DFT results

Compound & Space group & Case & Theory & Remark & Result \\
\hline
SiC & F-43m, #216 & under [111] uniaxial compressive stress & DFT-r2SCAN & - & distance between the Si-C neighbours that the load stretches most (at 10% compressive strain) 1.865 Å; distance between the Si-C neighbours that the load stretches most (at 12% compressive strain) 1.863 Å; distance between the Si-C neighbours that the load stretches most (at 14% compressive strain) 1.863 Å; distance between the Si-C neighbours that the load stretches most (at 16% compressive strain) 1.863 Å; distance between the Si-C neighbours that the load stretches most (at 18% compressive strain) 1.865 Å; distance between the Si-C neighbours that the load stretches most (at 20% compressive strain) 1.869 Å \\
amorphous indium-zinc oxide (5:1 In:Zn) & - & O atom (bonded to 4 In; 3.09 Å from the defect) at an O vacancy holding one H (charge +1; as H on metal; the missing O was bonded to 3 In and 1 Zn; nearest metals In at 2.1 Å, In at 2.2 Å, In at 2.6 Å, Zn at 3.3 Å and In at 3.4 Å) & DFT-r2SCAN & such values missed their lab check; a learned potential made the glass & quadrupole coupling C_Q of ¹⁷O 1.85 MHz; field-gradient asymmetry η 0.42 \\
a-InGaZnO (In:Ga:Zn = 10:1:1) & - & O atom (bonded to 2 In and 1 Zn; to 3 In and 1 Zn without the defect; 3.06 Å from the defect) at an O vacancy with one H 2.5 Å away (charge -1; as H on metal; the missing O was bonded to 3 In and 1 Ga; the metals nearest to the vacant site are Ga at 1.6 Å, In at 2.1 Å, In at 2.2 Å, In at 2.4 Å and In at 3.6 Å) & LAK on r²SCAN geometries & such values missed their lab check; a learned potential made the glass; the structure isn't a minimum in HSE06; metals trap two of the electrons, and in HSE06 such forms are almost never as stable as charge +1 & quadrupole coupling C_Q of ¹⁷O 1.32 MHz \\
GaN & - & Ta interstitial, overall spin moment 1 μB when the defect charge is +4, 0 μB when it is +3, metastable arrangement when it is +3 & HISS + one-dimensional multiphonon theory with HSE06 coupling & the same atoms are lower as another defect; an unsure charge correction; the repulsion is overstated; such values missed their lab check badly, and real capture can be far faster & direct multiphonon capture cross-section at 300 K (hole capture at charge +3) 1.7e-20 cm² \\
diamond-cubic Ge & Fd-3m & As on Ge's site next to a vacancy of Ge, net spin 0 μB at charge -1 and 1 μB at charge -2 & HISS & the spin is unsure; such values missed their lab check & relaxation energy (charge -1, from the geometry of charge -2) 0.09 eV; Huang Rhys factor (charge -1, from the geometry of charge -2) 8.9; effective phonon energy (charge -1, along the -1/-2 configuration coordinate) 10 meV; relaxation energy (charge -2, from the geometry of charge -1) 0.12 eV; Huang Rhys factor (charge -2, from the geometry of charge -1) 11; effective phonon energy (charge -2, along the -1/-2 configuration coordinate) 11 meV \\
diamond (C) & - & substitutional Ag atom, charge +1, spin 1, about C3v symmetry, nucleus: C with 3 C at 1.50 Å and 1 Ag at 1.90 Å, 3.03 Å from the atom with the most spin & r²SCAN on HSE06 geometries & - & net spin on the atom (in its Voronoi cell) -0.048 electrons \\
hexagonal La2O3(0001) hydroxylated to 10.0 OH groups/nm² & - & reacted HBr (split into Br (on La) and H (on O)), surface concentration Γ = 0.83 nm⁻² & r²SCAN on r²SCAN+rVV10 geometries & one of several forms of this termination; the surface is metastable, as it has a lower form; other products may be lower & shift of the vacuum level by the adsorbate (relative to the adsorbate-free surface) 0.89 eV \\
hydroxylated monoclinic ZrO2(-111), with 4.5 bridging OH per nm² & - & surface O atom (bonded to H and Zr; accepting an H bond from N; 0.4 Å above the adsorbate-free surface's top heavy atom) beside intact adsorbed BuNH2, coverage 0.75 per nm² & PBEsol ΔSCF on r²SCAN+rVV10 geometries & its lab check passed, but had no case like this; a bond of the surface opens & core-level O 1s binding energy (from the vacuum level of the adsorbate-free surface, calibrated to one measured line) 535.63 eV; core-level O 1s binding-energy shift (relative to the substrate's own line) 0.80 eV \\
a-InGaZnO (In:Ga:Zn = 2:1:2) & - & Zn atom (bonded to 4 O at 1.93 to 2.03 Å) (the higher in coupling of 2 such), pristine, quenched model 6 & LAK on r²SCAN geometries & such values missed their lab check; a learned potential made the glass & quadrupole coupling C_Q of ⁶⁷Zn 18.9 MHz \\
amorphous In-Ga-Zn oxide (In:Ga:Zn = 3:2:1) & - & O atom (bonded to 1 In, 2 Ga and 1 Zn at 1.93 to 2.38 Å), defect-free, quenched sample 4 & r²SCAN with semicore states & such values missed their lab check; a learned potential made the glass & quadrupole coupling C_Q of ¹⁷O -1.22 MHz \\
CH4 on Si(111) whose top Si atoms each carry one F & - & non-dissociative adsorption, θ = 0.87 nm⁻² & r²SCAN+rVV10 & an idealized termination & net Bader charge on the adsorbate 0.01 e; vacuum level shift on adsorption -0.01 eV \\
bare Cu(111) surface & - & surface Cu atom (bonded to 9 Cu, and to O of the adsorbate; 0.1 Å above the adsorbate-free surface's top heavy atom; one of 2 alike) beside intact adsorbed Si(OMe)4, surface concentration Γ = 1.14 nm⁻² & r²SCAN ΔSCF on r²SCAN+rVV10 geometries & its lab check passed, but had no case like this & core-level Cu 2p3/2 binding energy (from the Fermi level, calibrated to one measured line) 932.46 eV; core-level Cu 2p3/2 binding-energy shift (relative to the substrate's own line) -0.34 eV; initial-state part of the Cu 2p3/2 shift (relative to the substrate's own line) -0.40 eV; final-state (screening) part of the Cu 2p3/2 shift (relative to the substrate's own line) 0.06 eV \\
AlN & - & Na-for-Al substitution, charge +1, spin 3/2, about C3v symmetry, nucleus: Al with 4 N at 1.87 to 1.91 Å, 1.91 Å from the atom with the most spin, mean of 3 alike & r²SCAN on HSE06 geometries & - & quadrupole coupling eQVzz/h of ²⁷Al 5.53 MHz; net spin on the atom (in its Voronoi cell) -0.001 electrons \\
h-BN & P63/mmc & N on B's site next to O on N's site, at the measured lattice, charge +1, atom: B with 1 O at 1.38 Å and 2 N at 1.43 to 1.46 Å, 1.4 Å from the defect & DFT-r2SCAN & - & Bader charge of B (ground state) 2.27 e; change in the Bader charge of B (from the perfect crystal) 0.05 e \\
β-ZrF4 (-111) surface & - & ligand transfer F* + Al(CH3)3 → CH3* + AlF(CH3)2, which hands CH3 to a top Zr atom (originally bonded to 6 F), 1.80 nm² supercell & transition-state theory on ωB97M-V//r²SCAN+rVV10 & r2SCAN+rVV10 missed its lab check on barriers; a higher saddle may lie on the way; a lower path may exist; the products lie above the transition state & log10 of the rate of crossing the barrier in s⁻¹ (from the gas at 1 Torr, per free site, 150 °C) 4.5; log10 of the rate of crossing the barrier in s⁻¹ (from the gas at 1 Torr, per free site, 250 °C) 3.6; log10 of the rate of crossing the barrier in s⁻¹ (from the gas at 1 Torr, per free site, 350 °C) 3.0; log10 of the rate constant of crossing the barrier in s⁻¹ (from the adsorbed state, 150 °C) 8.3; log10 of the rate constant of crossing the barrier in s⁻¹ (from the adsorbed state, 250 °C) 9.1; log10 of the rate constant of crossing the barrier in s⁻¹ (from the adsorbed state, 350 °C) 9.7 \\
SiN(C(CH3)(NCH(CH3)2))(CH(CH3)2) adsorbed on Ni/Si-terminated NiSi(010) (axes b < a < c) & - & - & optB88-vdW//rev-vdW-DF2 & the same calculation in rev-vdW-DF2 missed its lab check; the surface itself rearranges & formation energy (against CH4(g), NH3(g), SiH4(g) and H2(g)) 4.23 eV \\
amorphous In-Zn oxide (In:Zn = 1:2) & - & O atom (neighbours Zn at 1.91 Å (which has 4 O), Zn at 2.00 Å (5 O), In at 2.11 Å (6 O), Zn at 2.40 Å (5 O)), defect-free, quenched sample 3, 1 eV broadening, energy scale calibrated to ZnO's measured peak & r²SCAN with a full core hole & not checked against measurements; a learned potential made the glass & peak cross-section of the O K-edge absorption (1st of 2 peaks) 1.04 Mb; peak cross-section of the O K-edge absorption (2nd of 2 peaks) 0.91 Mb \\
bare TiN(100) + 22.4 O/nm² & - & recoil ejection of Ti from the surface, PKA: Ti with 5 Ti–O bonds to the surface, depth from topmost atom: 2.15 Å, E_PKA = 14.77 eV, direction: outward normal, cell: 0.71 nm², temperature: 0 K, one trajectory & r²SCAN molecular dynamics & - & kinetic energy of the Ti along the normal (at 7.18 fs) 12.55 eV; kinetic energy of the Ti along the normal (at 15.03 fs) 10.92 eV; kinetic energy of the Ti along the normal (at 22 fs) 9.46 eV; kinetic energy of the Ti along the normal (at 31.2 fs) 7.28 eV; kinetic energy of the Ti along the normal (at 41.99 fs) 4.84 eV; kinetic energy of the Ti along the normal (at 53.05 fs) 3.27 eV \\
the transition state in the aqueous cleavage of the Ge-Ge bond of GeH2(OH)-GeH3 (a cluster model of germanium) by HF with H3O⁺ & - & 3 further explicit waters, etchant at 1 mol/L, its parts already together, direct path with no adduct; at this point: Ge-F forms, Ge-Ge breaks and 3 H transfers & ωB97M-V/SMD//B3LYP-D4 & - & Ge-Ge Wiberg bond order (bond to the leaving group) 0.18; intrinsic atomic orbital charge on the central Ge 1.18 e; intrinsic atomic orbital charge on the leaving Ge -0.26 e; Ge-F Wiberg bond order (forming bond) 0.54 \\
low-cristobalite SiO2 (101) facet terminated by single silanols at 4.9/nm² & - & N atom (in C8H21HfN2O; bonded to 2 C and Hf; one of 2 alike) of the adsorbed product of the step O-Hf(NEt2)3* + H2O → O-Hf(NEt2)2(OH)* + HNEt2 (earlier: Hf(NEt2)4 binds at O-H and loses NEt2 as HNEt2), surface concentration Γ = 0.61 nm⁻² & r²SCAN ΔSCF on r²SCAN+rVV10 geometries & not checked against measurements; the product may have lower forms & core-level N 1s binding-energy shift (relative to N bonded to 2 C and Hf in gaseous Hf(NEt2)4) 0.02 eV; initial-state part of the N 1s shift (relative to N bonded to 2 C and Hf in gaseous Hf(NEt2)4) 0.42 eV \\
ferroelectric orthorhombic (Pca2_1) Hf0.5Zr0.5O2(111) sandwiched between short-circuited Pt(111) electrodes & - & 6 cation planes thick, ordered alloy, fcc Pt strained to fit the film, abrupt single-domain model, polarization counted from cubic fluorite, with 1/2 N added for each outermost cation at its top interface, polarized toward the top interface & r²SCAN+rVV10 & not checked against measurements & mean out-of-plane polar cation-anion offset in the bulk 0.17 Å \\
a-Si3N4 with 4.3 NH2/nm² and 4.3 NH/nm² & - & C atom (in C11H20O2; bonded to H and 2 C) of reacted 2,2,6,6-tetramethyl-3,5-heptanedione (enol) (inserted into a surface Si-N bond), surface concentration Γ = 0.43 nm⁻² & r²SCAN ΔSCF on r²SCAN+rVV10 geometries & not checked against measurements; one small patch, and a learned potential made the glass; the surface is metastable, as it has a lower form; other products may be lower & core-level C 1s binding-energy shift (relative to C bonded to H and 2 C in gaseous Hthd) -1.76 eV; initial-state part of the C 1s shift (relative to C bonded to H and 2 C in gaseous Hthd) -0.73 eV; final-state (screening) part of the C 1s shift (relative to C bonded to H and 2 C in gaseous Hthd) -1.03 eV \\
amorphous gallium-zinc oxide (1:1 Ga:Zn) & - & O atom (bonded to 1 Ga and 2 Zn; to 2 Ga and 1 Zn without the defect; 3.76 Å from the defect) at interstitial H (charge +1; as a hydroxyl; nearest metals Ga at 2.4 Å, Zn at 2.6 Å, Zn at 2.9 Å, Ga at 3.2 Å and Zn at 3.2 Å) & HSE06 on r²SCAN geometries & such values missed their lab check; a learned potential made the glass; includes a lasting rearrangement of the glass & quadrupole coupling C_Q of ¹⁷O 4.98 MHz \\
vitreous ZrSiO4 & - & reaction Si-O + NH3 → Si-NH2 + H-O of one molecule with one Si-O bond, one representative site: d(Si–O) = 1.64 Å, attacked Si neighbors 4 O, leaving O neighbors 1 Si + 2 Zr, ∠Si–O–X = 113°, 132° from this bond & transition-state theory on r²SCAN+rVV10 & not checked against measurements; a learned potential made the glass; other bonds change too; includes the molecule's move from another atom, where it may react more easily; rough, as the saddle's unstable mode wasn't resolved; no tunnelling or back reaction & log10 of the prefactor in s⁻¹ (including the zero-point term, 25 °C) 13.3; log10 of the prefactor in s⁻¹ (including the zero-point term, 400 °C) 12.6; log10 of the prefactor in s⁻¹ (including the zero-point term, 900 °C) 12.3 \\
the reaction AlH3(N(CH3)3)* → AlH3* + N(CH3)3* on Al/Sc-terminated Al3Sc(111) precovered with 2.5 (MeCp) per nm² & - & 2.03 nm² cell & r²SCAN+rVV10//rev-vdW-DF2 & the same calculation in rev-vdW-DF2 missed its lab check on clean surfaces' barriers; the surface itself rearranges; the layer rearranges into a higher form than its reference, and a lower one may exist; may include a further rebuilding of the surface; it binds differently on the clean surface; the clean surface's cell may differ in width & energy of the transition state less that on the clean surface, both relative to the gas 0.51 eV \\
monoclinic Hf0.5Zr0.5O2 of space group P21/c doped with Al (6.25% of cation sites) and Gd (6.25% of cation sites), compensated by vacancies on 3.12% of O sites & - & fully relaxed, single Hf14Zr14Al2Gd2O62 SQS & HSE06 on r²SCAN+rVV10 geometries & not checked against measurements; a more distorted form of the stress-free monoclinic phase is lower; 4f levels left out & theoretical band gap (counting any defect levels) 5.37 eV \\
HfO2 & Pca2_1, #29 & Si-for-Hf substitution paired with a Sc-for-Hf substitution, charge -2, spin 1/2, about C1 symmetry, nucleus: O with 3 Hf at 2.07 to 2.18 Å, 2.58 Å from the atom with the most spin & DFT-HSE06 & the electron may be partly the host's own & isotropic ¹⁷O hyperfine coupling a -24.1 MHz; axial ¹⁷O hyperfine coupling b (A∥ = a + 2b) -3.44 MHz; quadrupole coupling eQVzz/h of ¹⁷O 1.63 MHz; field-gradient asymmetry η 0.84; net spin on the atom (in its Voronoi cell) 0.034 electrons; net s spin on the atom (in its PAW sphere) 0.003 electrons \\
bulk InSb (F-43m) in which 6.25% of the antimony sites are occupied by tellurium (impurity density 9.0×10²⁰ cm⁻³) & - & non-SOC calculation, ordered array of charge-neutral dopants, undoped r2SCAN+rVV10 cell parameters & TASK on r²SCAN geometries & not checked against measurements; the sampled k-points may miss some valleys & Fermi level above the conduction band edge (undoped host with as many electrons in jellium) 1.116 eV \\
Mo2C & Pbcn, #60 & Cd-for-C substitution & optB86b-vdW on r²SCAN geometries & not checked against measurements & solution energy (against bulk Cd and diamond) 7.75 eV \\
reaction Ru(dmbd)(CO)3* → Ru(dmbd)(CO)2* + CO* on Ru(0001) precovered with 3.8 NH per nm² & - & 1.59 nm² cell, dmbd: 2,3-dimethylbutadiene & harmonic transition-state theory on r²SCAN+rVV10//rev-vdW-DF2 & the same calculation in rev-vdW-DF2 missed its lab check on clean surfaces' barriers; a ligand is bound by another atom than usual; may be too fast, as any rise to the separated fragments isn't counted & log10 of the forward rate constant in s⁻¹ (200 °C) 10.3; log10 of the forward rate constant in s⁻¹ (300 °C) 10.8; log10 of the forward rate constant in s⁻¹ (400 °C) 11.1 \\
α-Al2O3 & R-3c, #167 & O vacancy paired with a La-for-Al substitution, charge +1, spin 1/2, about C1 symmetry, nucleus: Al with 5 O at 1.74 to 1.98 Å, 3.86 Å from the atom with the most spin & DFT-HSE06 & the isotropic part lacks core polarization & isotropic ²⁷Al hyperfine coupling a 24.4 MHz; axial ²⁷Al hyperfine coupling b (A∥ = a + 2b) 3.94 MHz \\
*HCOOH → *CHOH + *O on N(CH3)2*-precovered Mo(110), 2.7 N(CH3)2* nm⁻² & - & supercell area of 1.12 nm² & harmonic transition-state theory on RPBE//rev-vdW-DF2 & the barrier may be too high, as the path starts above the reactants' lowest state; any barrier to entering the layer is left out & log10 of the reaction probability per collision from the gas (300 °C, if the layer doesn't block it) -2.3 \\